{"formula": "uncovered (111) face of Y2O3 in its bixbyite form", "case": "O atom (in C2H3O2; bonded to C, and to 2 Y of the surface) of reacted acetic acid (split into C2H3O2 (on Y) and H (on O)), coverage 0.52 per nm²", "xc": "HSE06 ΔSCF on r²SCAN+rVV10 geometries", "remark": "not checked against measurements; other products may be lower", "O 1s binding energy shift relative to O bonded to C in gas-phase AcOH [eV]": -1.44}